DFT results

At the GGA-PBEsol level, Hf1 N1 O2 Y1 (I2_12_12_1) shows a lowest optical phonon frequency at Γ (imaginary shown as negative) of 11.22 cm⁻¹, a mean high-frequency relative permittivity of 5.936 and a polarization-averaged long-wavelength refractive index of 2.436.